With r2SCAN+rVV10, we obtain for MgCdTe2 (Amm2) a square root of the a-axis mean-square displacement of Mg at 298 K of 0.143 angstrom, a root mean square displacement (RMSD) of Mg along the crystallographic b axis at 298 K of 0.164 angstrom, an rms thermal displacement of Mg atoms parallel to c at 298 K of 0.153 angstrom, a square root of the a-axis mean-square displacement of Cd at 298 K of 0.143 angstrom, a root mean square displacement (RMSD) of Cd along the crystallographic b axis at 298 K of 0.148 angstrom and an rms thermal displacement of Cd atoms parallel to c at 298 K of 0.191 angstrom.
Calculations on Ag1 Bi1 O8 W2 (I-4) with r2SCAN meta-GGA yield an rms thermal displacement of O atoms parallel to c at 298 K of 0.112 angstrom and an rms displacement of O perpendicular to c at 298 K of 0.113 angstrom.
With r2SCAN meta-GGA, we obtain for Ag2 Al1 B1 S4 (I-4) an rms thermal displacement of Ag atoms parallel to c at 298 K of 0.159 angstrom, an rms displacement of Ag perpendicular to c at 298 K of 0.147 angstrom, an rms thermal displacement of Al atoms parallel to c at 298 K of 0.093 angstrom, an rms displacement of Al perpendicular to c at 298 K of 0.093 angstrom, an rms thermal displacement of B atoms parallel to c at 298 K of 0.094 angstrom and an rms displacement of B perpendicular to c at 298 K of 0.092 angstrom.
With r2SCAN meta-GGA, we obtain for Cu1 Ge2 P3 (Imm2) a square root of the a-axis mean-square displacement of Cu at 298 K of 0.092 angstrom, a root mean square displacement (RMSD) of Cu along the crystallographic b axis at 298 K of 0.088 angstrom, an rms thermal displacement of Cu atoms parallel to c at 298 K of 0.092 angstrom, a square root of the a-axis mean-square displacement of Ge at 298 K of 0.081 angstrom, a root mean square displacement (RMSD) of Ge along the crystallographic b axis at 298 K of 0.076 angstrom and an rms thermal displacement of Ge atoms parallel to c at 298 K of 0.080 angstrom.
Calculations on Ge1 O2 (Ama2) with r2SCAN meta-GGA yield a square root of the a-axis mean-square displacement of Ge at 298 K of 0.094 angstrom, a root mean square displacement (RMSD) of Ge along the crystallographic b axis at 298 K of 0.095 angstrom, an rms thermal displacement of Ge atoms parallel to c at 298 K of 0.098 angstrom, a square root of the a-axis mean-square displacement of O at 298 K of 0.127 angstrom, a root mean square displacement (RMSD) of O along the crystallographic b axis at 298 K of 0.130 angstrom and an rms thermal displacement of O atoms parallel to c at 298 K of 0.123 angstrom.
Calculations on Y2Ti2O5S2 (I4/mmm) with r2SCAN meta-GGA yield an rms thermal displacement of S atoms parallel to c at 298 K of 0.079 angstrom and an rms displacement of S perpendicular to c at 298 K of 0.071 angstrom.
With r2SCAN meta-GGA, we obtain for Ca2 N2 S1 (C2/c) a square root of the a-axis mean-square displacement of Ca at 298 K of 0.098 angstrom, a root mean square displacement (RMSD) of Ca along the crystallographic b axis at 298 K of 0.101 angstrom, an rms thermal displacement of Ca atoms parallel to c at 298 K of 0.104 angstrom, a square root of the a-axis mean-square displacement of N at 298 K of 0.111 angstrom, a root mean square displacement (RMSD) of N along the crystallographic b axis at 298 K of 0.113 angstrom and an rms thermal displacement of N atoms parallel to c at 298 K of 0.115 angstrom.
With r2SCAN+rVV10, we obtain for B2 F8 Ge1 (C2) a square root of the a-axis mean-square displacement of F at 298 K of 0.143 angstrom, a root mean square displacement (RMSD) of F along the crystallographic b axis at 298 K of 0.141 angstrom and an rms thermal displacement of F atoms parallel to c at 298 K of 0.153 angstrom.
With r2SCAN meta-GGA, we obtain for Ag3 S8 Te1 Y3 (R-3m) an rms thermal displacement of Ag atoms parallel to c at 298 K of 0.213 angstrom, an rms displacement of Ag perpendicular to c at 298 K of 0.249 angstrom, an rms thermal displacement of Y atoms parallel to c at 298 K of 0.149 angstrom, an rms displacement of Y perpendicular to c at 298 K of 0.095 angstrom, an rms thermal displacement of Te atoms parallel to c at 298 K of 0.105 angstrom and an rms displacement of Te perpendicular to c at 298 K of 0.103 angstrom.
With r2SCAN+U, we obtain for Cr2TiO4 (I41/amd) an rms thermal displacement of Cr atoms parallel to c at 298 K of 0.125 angstrom, an rms displacement of Cr perpendicular to c at 298 K of 0.072 angstrom, an rms thermal displacement of Ti atoms parallel to c at 298 K of 0.106 angstrom, an rms displacement of Ti perpendicular to c at 298 K of 0.066 angstrom, an rms thermal displacement of O atoms parallel to c at 298 K of 0.140 angstrom and an rms displacement of O perpendicular to c at 298 K of 0.081 angstrom.
With r2SCAN+U, we obtain for Fe1 O11 P3 (C2/c) a square root of the a-axis mean-square displacement of Fe at 298 K of 0.090 angstrom, a root mean square displacement (RMSD) of Fe along the crystallographic b axis at 298 K of 0.101 angstrom, an rms thermal displacement of Fe atoms parallel to c at 298 K of 0.090 angstrom, a square root of the a-axis mean-square displacement of P at 298 K of 0.089 angstrom, a root mean square displacement (RMSD) of P along the crystallographic b axis at 298 K of 0.099 angstrom and an rms thermal displacement of P atoms parallel to c at 298 K of 0.094 angstrom.
With r2SCAN+rVV10, we obtain for Au2 Ba1 S4 Sn1 (C2221) a square root of the a-axis mean-square displacement of Ba at 298 K of 0.144 angstrom, a root mean square displacement (RMSD) of Ba along the crystallographic b axis at 298 K of 0.120 angstrom, an rms thermal displacement of Ba atoms parallel to c at 298 K of 0.124 angstrom, a square root of the a-axis mean-square displacement of Au at 298 K of 0.110 angstrom, a root mean square displacement (RMSD) of Au along the crystallographic b axis at 298 K of 0.129 angstrom and an rms thermal displacement of Au atoms parallel to c at 298 K of 0.134 angstrom.
Calculations on Y(CH3ON)2(HCO2)3 (C2) with r2SCAN meta-GGA yield a square root of the a-axis mean-square displacement of Y at 298 K of 0.085 angstrom, a root mean square displacement (RMSD) of Y along the crystallographic b axis at 298 K of 0.101 angstrom, an rms thermal displacement of Y atoms parallel to c at 298 K of 0.096 angstrom, a square root of the a-axis mean-square displacement of C at 298 K of 0.146 angstrom, a root mean square displacement (RMSD) of C along the crystallographic b axis at 298 K of 0.146 angstrom and an rms thermal displacement of C atoms parallel to c at 298 K of 0.135 angstrom.
With r2SCAN+rVV10, we obtain for Er1 P2 Se6 Tl1 (P21) a square root of the a-axis mean-square displacement of Tl at 298 K of 0.165 angstrom, a root mean square displacement (RMSD) of Tl along the crystallographic b axis at 298 K of 0.164 angstrom, an rms thermal displacement of Tl atoms parallel to c at 298 K of 0.157 angstrom, a square root of the a-axis mean-square displacement of Er at 298 K of 0.102 angstrom, a root mean square displacement (RMSD) of Er along the crystallographic b axis at 298 K of 0.099 angstrom and an rms thermal displacement of Er atoms parallel to c at 298 K of 0.110 angstrom.
With r2SCAN meta-GGA, we obtain for Ga3 P1 Se3 (Pmn21) a square root of the a-axis mean-square displacement of Se at 298 K of 0.115 angstrom, a root mean square displacement (RMSD) of Se along the crystallographic b axis at 298 K of 0.099 angstrom and an rms thermal displacement of Se atoms parallel to c at 298 K of 0.101 angstrom.
With r2SCAN meta-GGA, we obtain for CuSi2P3 (Imm2) a square root of the a-axis mean-square displacement of Cu at 298 K of 0.094 angstrom, a root mean square displacement (RMSD) of Cu along the crystallographic b axis at 298 K of 0.087 angstrom, an rms thermal displacement of Cu atoms parallel to c at 298 K of 0.089 angstrom, a square root of the a-axis mean-square displacement of Si at 298 K of 0.077 angstrom, a root mean square displacement (RMSD) of Si along the crystallographic b axis at 298 K of 0.074 angstrom and an rms thermal displacement of Si atoms parallel to c at 298 K of 0.076 angstrom.
With r2SCAN meta-GGA, we obtain for Cu2 In2 S1 Se3 (C2) a square root of the a-axis mean-square displacement of Cu at 298 K of 0.137 angstrom, a root mean square displacement (RMSD) of Cu along the crystallographic b axis at 298 K of 0.137 angstrom, an rms thermal displacement of Cu atoms parallel to c at 298 K of 0.139 angstrom, a square root of the a-axis mean-square displacement of In at 298 K of 0.110 angstrom, a root mean square displacement (RMSD) of In along the crystallographic b axis at 298 K of 0.111 angstrom and an rms thermal displacement of In atoms parallel to c at 298 K of 0.110 angstrom.
Calculations on Cs2Mo3O9(SeO3) (P63) with r2SCAN meta-GGA yield an rms thermal displacement of Cs atoms parallel to c at 298 K of 0.147 angstrom, an rms displacement of Cs perpendicular to c at 298 K of 0.168 angstrom, an rms thermal displacement of Mo atoms parallel to c at 298 K of 0.104 angstrom, an rms displacement of Mo perpendicular to c at 298 K of 0.076 angstrom, an rms thermal displacement of Se atoms parallel to c at 298 K of 0.088 angstrom and an rms displacement of Se perpendicular to c at 298 K of 0.097 angstrom.
Calculations on O8 P2 Sn1 Ti1 (P21/m) with r2SCAN meta-GGA yield a square root of the a-axis mean-square displacement of P at 298 K of 0.086 angstrom, a root mean square displacement (RMSD) of P along the crystallographic b axis at 298 K of 0.074 angstrom, an rms thermal displacement of P atoms parallel to c at 298 K of 0.082 angstrom, a square root of the a-axis mean-square displacement of O at 298 K of 0.104 angstrom, a root mean square displacement (RMSD) of O along the crystallographic b axis at 298 K of 0.098 angstrom and an rms thermal displacement of O atoms parallel to c at 298 K of 0.104 angstrom.
Calculations on Cu2 Mn1 S1 Sn1 Te3 (Cm) with r2SCAN+rVV10 yield a square root of the a-axis mean-square displacement of Cu at 298 K of 0.138 angstrom, a root mean square displacement (RMSD) of Cu along the crystallographic b axis at 298 K of 0.135 angstrom, an rms thermal displacement of Cu atoms parallel to c at 298 K of 0.139 angstrom, a square root of the a-axis mean-square displacement of Mn at 298 K of 0.120 angstrom, a root mean square displacement (RMSD) of Mn along the crystallographic b axis at 298 K of 0.132 angstrom and an rms thermal displacement of Mn atoms parallel to c at 298 K of 0.126 angstrom.
Calculations on Li2Ga2GeS6 (Fdd2) with r2SCAN meta-GGA yield a square root of the a-axis mean-square displacement of Li at 298 K of 0.202 angstrom, a root mean square displacement (RMSD) of Li along the crystallographic b axis at 298 K of 0.226 angstrom, an rms thermal displacement of Li atoms parallel to c at 298 K of 0.195 angstrom, a square root of the a-axis mean-square displacement of Ga at 298 K of 0.100 angstrom, a root mean square displacement (RMSD) of Ga along the crystallographic b axis at 298 K of 0.113 angstrom and an rms thermal displacement of Ga atoms parallel to c at 298 K of 0.118 angstrom.
Calculations on Cu2 S1 Se2 Sn1 (Cmc21) with r2SCAN meta-GGA yield a square root of the a-axis mean-square displacement of Se at 298 K of 0.100 angstrom, a root mean square displacement (RMSD) of Se along the crystallographic b axis at 298 K of 0.107 angstrom, an rms thermal displacement of Se atoms parallel to c at 298 K of 0.104 angstrom, a square root of the a-axis mean-square displacement of S at 298 K of 0.105 angstrom, a root mean square displacement (RMSD) of S along the crystallographic b axis at 298 K of 0.102 angstrom and an rms thermal displacement of S atoms parallel to c at 298 K of 0.100 angstrom.
With r2SCAN meta-GGA, we obtain for Ag1 Cu1 O4 V1 (I-4) an rms thermal displacement of O atoms parallel to c at 298 K of 0.154 angstrom and an rms displacement of O perpendicular to c at 298 K of 0.109 angstrom.
With r2SCAN+rVV10, we obtain for Ag2 Ga2 Se3 Te1 (C2) a square root of the a-axis mean-square displacement of Ag at 298 K of 0.183 angstrom, a root mean square displacement (RMSD) of Ag along the crystallographic b axis at 298 K of 0.195 angstrom, an rms thermal displacement of Ag atoms parallel to c at 298 K of 0.176 angstrom, a square root of the a-axis mean-square displacement of Ga at 298 K of 0.116 angstrom, a root mean square displacement (RMSD) of Ga along the crystallographic b axis at 298 K of 0.120 angstrom and an rms thermal displacement of Ga atoms parallel to c at 298 K of 0.120 angstrom.
Calculations on Cl7 Se1 Ti3 (P3) with r2SCAN+U+rVV10 yield an rms thermal displacement of Ti atoms parallel to c at 298 K of 0.128 angstrom, an rms displacement of Ti perpendicular to c at 298 K of 0.105 angstrom, an rms thermal displacement of Se atoms parallel to c at 298 K of 0.112 angstrom, an rms displacement of Se perpendicular to c at 298 K of 0.107 angstrom, an rms thermal displacement of Cl atoms parallel to c at 298 K of 0.134 angstrom and an rms displacement of Cl perpendicular to c at 298 K of 0.121 angstrom.
Calculations on Cd1 Ga1 S1 Sb1 (R3m) with r2SCAN+rVV10 yield an rms thermal displacement of S atoms parallel to c at 298 K of 0.108 angstrom and an rms displacement of S perpendicular to c at 298 K of 0.114 angstrom.
With r2SCAN meta-GGA, we obtain for Cd1 Cu2 Ge1 S2 Te2 (C2) a square root of the a-axis mean-square displacement of Ge at 298 K of 0.093 angstrom, a root mean square displacement (RMSD) of Ge along the crystallographic b axis at 298 K of 0.096 angstrom, an rms thermal displacement of Ge atoms parallel to c at 298 K of 0.098 angstrom, a square root of the a-axis mean-square displacement of Te at 298 K of 0.106 angstrom, a root mean square displacement (RMSD) of Te along the crystallographic b axis at 298 K of 0.103 angstrom and an rms thermal displacement of Te atoms parallel to c at 298 K of 0.102 angstrom.
Calculations on ordered Cd0.5Zn0.5Te (R3m) with r2SCAN+rVV10 yield an rms thermal displacement of Cd atoms parallel to c at 298 K of 0.150 angstrom, an rms displacement of Cd perpendicular to c at 298 K of 0.157 angstrom, an rms thermal displacement of Zn atoms parallel to c at 298 K of 0.141 angstrom, an rms displacement of Zn perpendicular to c at 298 K of 0.136 angstrom, an rms thermal displacement of Te atoms parallel to c at 298 K of 0.126 angstrom and an rms displacement of Te perpendicular to c at 298 K of 0.128 angstrom.
Calculations on O9 P3 W1 (Cc) with r2SCAN+U yield a square root of the a-axis mean-square displacement of W at 298 K of 0.070 angstrom, a root mean square displacement (RMSD) of W along the crystallographic b axis at 298 K of 0.075 angstrom, an rms thermal displacement of W atoms parallel to c at 298 K of 0.074 angstrom, a square root of the a-axis mean-square displacement of P at 298 K of 0.079 angstrom, a root mean square displacement (RMSD) of P along the crystallographic b axis at 298 K of 0.080 angstrom and an rms thermal displacement of P atoms parallel to c at 298 K of 0.083 angstrom.
With r2SCAN+rVV10, we obtain for In2 S2 Se2 Zn1 (C2) a square root of the a-axis mean-square displacement of Se at 298 K of 0.109 angstrom, a root mean square displacement (RMSD) of Se along the crystallographic b axis at 298 K of 0.113 angstrom, an rms thermal displacement of Se atoms parallel to c at 298 K of 0.111 angstrom, a square root of the a-axis mean-square displacement of S at 298 K of 0.105 angstrom, a root mean square displacement (RMSD) of S along the crystallographic b axis at 298 K of 0.111 angstrom and an rms thermal displacement of S atoms parallel to c at 298 K of 0.111 angstrom.
Calculations on As1 La1 Rh1 (I41md) with r2SCAN meta-GGA yield an rms thermal displacement of La atoms parallel to c at 298 K of 0.099 angstrom, an rms displacement of La perpendicular to c at 298 K of 0.093 angstrom, an rms thermal displacement of Rh atoms parallel to c at 298 K of 0.094 angstrom, an rms displacement of Rh perpendicular to c at 298 K of 0.100 angstrom, an rms thermal displacement of As atoms parallel to c at 298 K of 0.085 angstrom and an rms displacement of As perpendicular to c at 298 K of 0.094 angstrom.
Calculations on Bi6 Co1 O16 S2 (C2) with r2SCAN+U yield a square root of the a-axis mean-square displacement of Bi at 298 K of 0.094 angstrom, a root mean square displacement (RMSD) of Bi along the crystallographic b axis at 298 K of 0.090 angstrom, an rms thermal displacement of Bi atoms parallel to c at 298 K of 0.093 angstrom, a square root of the a-axis mean-square displacement of Co at 298 K of 0.089 angstrom, a root mean square displacement (RMSD) of Co along the crystallographic b axis at 298 K of 0.136 angstrom and an rms thermal displacement of Co atoms parallel to c at 298 K of 0.089 angstrom.